Within DFT-HSE06, CsMnBiCl6(11-20) surface [P312, trigonal] (13.7 Å film) is found to have a largest local magnetic moment (spin contribution) of 4.600 μB.